Compound	Symmetry	System	Theory	Remark	Result
hexagonal Ta2AlC	P63/mmc	N bound to the Al vacancy, 3 Al and 2 Ta around the nitrogen atom	RPBE on rescaled r²SCAN geometries	not checked against measurements; a site further from the vacancy may bind it more	binding energy Eb between the vacancy and the N interstitial (zero-point vibrations omitted, positive if binding is favourable) -0.10 eV; energy released when the vacancy captures an interstitial N atom (positive if exothermic, with r²SCAN zero-point correction) -0.10 eV
tetragonal NbAl3	I4/mmm	N bound to the Al vacancy, lowest-energy Al site, N coordinated by 3 Al and 2 Nb	RPBE on rescaled r²SCAN geometries	not checked against measurements	binding energy Eb between the vacancy and the N interstitial (zero-point vibrations omitted, positive if binding is favourable) 1.26 eV; energy released when the vacancy captures an interstitial N atom (positive if exothermic, with r²SCAN zero-point correction) 1.26 eV
cubic Mo3Si	Pm-3n	N bound to the Si vacancy, N coordinated to 4 Mo, one Mo atom shifted from its own site onto the Si sublattice	r²SCAN	not checked against measurements	binding energy Eb between the vacancy and the N interstitial (zero-point vibrations omitted, positive if binding is favourable) 2.13 eV; Eb of interstitial N to the vacancy (with ZPE, Eb > 0 for attraction) 2.14 eV